Computed values

Hg₅CdS₆ [Pm] / PBE / mean distance from S to its 4 nearest neighbours: 2.590 Å